According to BLYP, a neutral Si-on-Nb antisite in NbSi2C3 (P3m1) (24-atom cell, from the pure elements) has a formation energy of -0.01 eV.
At the SevenNet-0 (machine-learned potential) level, a neutral H interstitial in ScGaN2 (Cm) (under +1% of biaxial strain in the (11-20) plane, 32-atom cell, from the pure elements) shows a formation energy of 0.23 eV.
According to PBEsol, Ta_Li⁰ in LiNbO3-type lithium tantalate (pure-element reservoirs, 40-atom supercell) has a formation energy of 3.79 eV.
At the PBEsol level, a neutral Si vacancy in Ge3Si3N8 (R3) (28-atom cell, from the pure elements) (remark: doubtful: it includes the strain energy of another functional's geometry) shows a formation energy of 10.20 eV.
At the PBEsol level, a neutral Hf vacancy in rock-salt HfN (Fm-3m) (32-atom cell, N-rich) shows a formation energy of -1.16 eV.
At the PBE level, a neutral Li interstitial in MgLiN (Imm2) (under -2.4% of biaxial strain in the (110) plane, 24-atom cell, from the pure elements) shows a formation energy of 3.24 eV.
At the PBE+D3(BJ) level, V_W⁰ in 2H-tungsten diselenide (24-atom supercell at +0.8% equibiaxial strain parallel to (0001), Se-rich growth conditions) shows a formation energy of 3.17 eV.
At the PET-MAD-S 1.6 (machine-learned potential) level, S_Se⁰ in Pb3SSeTe (P3m1) (pure-element reservoirs, 24-atom supercell) shows a formation energy of 0.02 eV.
According to PBEsol, V_O⁰ (site 2 of 4) in SnSiO4 (P21) (pure-element reservoirs, 24-atom supercell) has a formation energy of 3.51 eV.
At the PET-OMAD-S (machine-learned potential) level, V_Hf⁰ in hafnium diselenide (P-3m1) (27-atom supercell at -1.5% equibiaxial strain parallel to (0001), Hf-rich growth conditions) (remark: doubtful: it includes the strain energy of another functional's geometry) shows a formation energy of 6.59 eV.
According to PBEsol, V_Nb⁰ (next to 5 C) in TiNbCN (P-6m2) (pure-element reservoirs, 36-atom supercell) has a formation energy of 4.89 eV.
At the PBE level, a neutral As vacancy (site 2 of 2) in Al3PAs2 (P3m1) (54-atom cell, from the pure elements) (remark: doubtful) shows a formation energy of 3.78 eV.
At the PET-OMat-S (machine-learned potential) level, V_Ti⁰ (site 1 of 3) in Ti8Si7Ge (C2/m) (pure-element reservoirs, 32-atom supercell) shows a formation energy of 1.62 eV.
At the r2SCAN+D3(BJ)+SOC level, H_i⁰ in In4As3Sb (Cm) (pure-element reservoirs, 32-atom supercell) (remark: doubtful: it includes the strain energy of another functional's geometry) shows a formation energy of 1.38 eV.
At the optB88-vdW level, a neutral Mo-on-Ti antisite in TiMoS4 (P-6m2) (24-atom cell, from the pure elements) shows a formation energy of 1.65 eV.
According to PET-MAD-S 1.6 (machine-learned potential), V_Ti⁰ in ZrTiSi2 (Pmc21) (pure-element reservoirs, 32-atom supercell) has a formation energy of 3.22 eV.
At the PET-OMAD-S (machine-learned potential) level, Ge_Si⁰ (site 1 of 5) in Ge3Si5 (Cm) (32-atom supercell, Si-rich conditions) shows a formation energy of -0.01 eV.
At the SevenNet-0+D3(BJ) (machine-learned potential) level, Zn_Mg⁰ in MgZnO2 (P3m1) (pure-element reservoirs, 36-atom supercell) shows a formation energy of 2.53 eV.
At the PBE level, V_Ti⁰ in TiTaSi4 (Amm2) (pure-element reservoirs, 30-atom supercell) (remark: doubtful: it includes the strain energy of another functional's geometry) shows a formation energy of 1.80 eV.
According to MACE-MPA-0 (machine-learned potential), V_Sn⁰ in Sn2GeSiO8 (Cmmm) (pure-element reservoirs, 24-atom supercell) has a formation energy of 9.11 eV.
According to PBEsol, V_O⁰ (site 4 of 4) in MgZn5O6 (R3) (pure-element reservoirs, 24-atom supercell) has a formation energy of 3.91 eV.
At the vdW-DF level, Ge_Te⁰ in alpha-germanium telluride (R3m) (32-atom supercell at +1.6% equibiaxial strain parallel to (0001), Ge-rich growth conditions) (remark: doubtful: it includes the strain energy of another functional's geometry) shows a formation energy of 1.05 eV.
According to PBEsol, V_Ta⁰ in HfTa2Si6 (C222) (pure-element reservoirs, 36-atom supercell) has a formation energy of 4.19 eV.
According to PET-OMAD-S (machine-learned potential), V_W⁰ in tetragonal tungsten disilicide (I4/mmm) (27-atom supercell, Si-rich conditions) has a formation energy of 2.09 eV.
At the PET-OMat-S+D3(BJ) (machine-learned potential) level, Ge_Mg⁰ in magnesium germanium nitride (P3m1) (pure-element reservoirs, 36-atom supercell) shows a formation energy of 1.69 eV.
At the PBE level, Si_S⁰ in zirconium silicon sulfide (Cmme) (+1.6% biaxial (110) strain, 24-atom supercell, elemental reference states) (remark: doubtful: it includes the strain energy of another functional's geometry) shows a formation energy of 2.83 eV.
At the r2SCAN level, a neutral S vacancy in O3-type NaCrS2 (R-3m) (28-atom cell, from the pure elements) shows a formation energy of 3.73 eV.
At the PET-OMat-S (machine-learned potential) level, a neutral P vacancy in GaP (R-3m) (under +0.75% of biaxial strain in the (0001) plane, 28-atom cell, P-rich) shows a formation energy of 2.33 eV.
According to r2SCAN, a neutral Ti vacancy in rock-salt TiN (Fm-3m) (32-atom cell, N-rich) has a formation energy of -0.56 eV.
According to PBEsol, V_Si⁰ (site 4 of 5) in W3MoGeSi7 (Pmm2) (pure-element reservoirs, 24-atom supercell) has a formation energy of 2.93 eV.
According to SevenNet-l3i5 (machine-learned potential), Ga_Al⁰ in Ga4AlAs5 (R3m) (pure-element reservoirs, 40-atom supercell) has a formation energy of 0.31 eV.
At the r2SCAN level, V_N⁰ (site 2 of 4) in GeSi2N4 (Cc) (pure-element reservoirs, 28-atom supercell) (remark: doubtful: it includes the strain energy of another functional's geometry) shows a formation energy of 3.59 eV.